First-principles data

| Formula | Case | Method | Remark | s-like net spin within the atom's PAW radius [electrons] | p-projected spin density integrated over the atomic PAW sphere [electrons] |
|---|---|---|---|---|---|
| amorphous InGaZnO4 | O atom (neighbours Ga at 1.80 Å (which has 4 O), Zn at 1.86 Å (4 O), In at 2.18 Å (6 O); 2.37 Å from the defect) at interstitial H (charge 0; as H on metal; nearest metals Zn at 1.9 Å, In at 2.7 Å, Ga at 2.9 Å, Ga at 3.2 Å and In at 3.2 Å) | LAK on r2SCAN geometries | a learned potential made the glass; the structure isn't a minimum in HSE06; this form is never the stable one in HSE06 | 0.005 | 0.134 |